| Crystal | Symmetry | System | Theory | Computed smallest direct gap [eV] |
|---|---|---|---|---|
| orthorhombic silver dicyanamide | Pnma | -1.2% biaxial strain in the (100) plane | HSE06 | 5.024 |
| BaCdAsF | P4/nmm | - | GW (G0W0@r2SCAN) | 1.774 |